Compound & Symmetry & Case & Theory & Calculated electronic band gap [eV] & experiment \\
\hline
In$_{3}$GaO$_{6}$ & R3 & +3.6% [0001]/[11-20] shear strain & HSE06@PBE & 2.60 & - \\
W$_{4}$S$_{7}$Se & P3m1 & uniaxial strain ε = +2.4% along [1-100] & PBE0@PBE & 1.79 & - \\
CdMgZn2Se2Te2 & Cmm2 & - & DFT-PBE & 0.87 & - \\
SnSiO$_{4}$ & Cmmm & biaxially strained by -1% in the (010) plane & HSE06@PBE & 4.31 & - \\
CoNiSi$_{4}$ & P4/mmm & uniaxial strain ε = -0.75% along [001] & AM05 & 0.00 & - \\
CaCr$_{4}$S$_{8}$ & R-3m & magnetic ordering: ferromagnetic & HSEsol & 0.00 & - \\
Zr3Ta3Sb4 & Amm2 & - & DFT-PBEsol & 0.00 & - \\
Co1 Te4 V1 & P$\bar{6}$m2 & - & rev-vdW-DF2 & 0.00 & - \\
Sn$_{3}$SiO$_{8}$ & Cmmm & - & hybrid DFT (HSE06) & 3.09 & - \\
A-type lanthanum oxide & - & biaxially strained by -1.6% in the (0001) plane & TPSS & 4.03 & unstrained La2O3 (P-3m1): band gap = 5.4 eV \\
Ge$_{3}$Si$_{3}$N$_{8}$ & R3 & +1.5% [0001] uniaxial strain, lateral dimensions fixed & HSE06@PBE & 4.37 & - \\
ZnSe & P6222 & - & PBE+D3 & 0.78 & ZnSe (F-43m): band gap = 2.7 eV (p-type) \\
TiWO$_{5}$ & Amm2 & biaxially strained by -0.75% in the (100) plane & DFT-PBE & 0.00 & - \\
cubic antiperovskite Na$_{3}$OCl & - & biaxially strained by +2% in the (001) plane & GW (G0W0 from PBEsol) & 4.24 & - \\
SnHg$_{2}$SeTe$_{2}$ & P-3m1 & - & DFT (LDA) & 0.00 & - \\
Al$_2$GaInSc$_2$N$_6$ & C2 & under an applied pressure of 8 GPa & vdW-DF & 1.90 & - \\